According to DFT (PBEsol), RuWMoO₈ [Cm] (-1.5% equibiaxial strain in (100)) has a N(E) within ~0.4 eV of E_F of 0.234 states/eV per atom and an average in-plane stress (tensile positive) of -7.633 GPa.

At the DFT (PBEsol) level, LiNa2F4 [Fd-3m] shows a N(E) within ~0.4 eV of E_F of 1.827 states/eV per atom.

According to HLE17, Ta₂Si₅C₇ [R3m] has a N(E) within ~0.4 eV of E_F of 0.251 states/eV per atom.

At the OFR2 level, Y₃Ni₄Pb₄ [Immm] shows a N(E) within ~0.4 eV of E_F of 0.695 states/eV per atom.

At the HSE06 hybrid DFT level, ordered TiW₀.₅Mo₀.₅Se₄ [Cm] shows a N(E) within ~0.4 eV of E_F of 0.350 states/eV per atom.

According to r2SCAN meta-GGA, Mn₃Al₂B₂ [Cmmm] (FM state) has a N(E) within ~0.4 eV of E_F of 0.403 states/eV per atom, a near-E_F spin polarization of -8.86 % and a highest spin moment of any atom of 2.947 μ_B.

At the DFT-LDA level, TaMnSe5 [P21/m] (no spin) shows a N(E) within ~0.4 eV of E_F of 0.519 states/eV per atom.

According to DFT (PBEsol), Y3ScGa2Se6 [Cm] (-0.8% biaxial strain in the (100) plane) has a N(E) within ~0.4 eV of E_F of 0.472 states/eV per atom, a ΔE vs. the undeformed cell of 0.880 meV atom⁻¹ and an average in-plane stress (tensile positive) of -0.844 GPa.

At the r2SCAN+rVV10 level, SnVPt2Se8 [P2/m] shows a N(E) within ~0.4 eV of E_F of 0.290 states/eV per atom, a near-E_F spin polarization of 43.10 % and a highest spin moment of any atom of 1.617 μ_B.

According to r2SCAN meta-GGA, CdCu7O8 [P3m1] has a N(E) within ~0.4 eV of E_F of 1.035 states/eV per atom.

At the mBEEF level, Ta5NbS8 [Pm] shows a N(E) within ~0.4 eV of E_F of 0.384 states/eV per atom.

According to HSE06 hybrid DFT, Ba₄CuAuSi₆ [Fmm2] has a N(E) within ~0.4 eV of E_F of 0.208 states/eV per atom.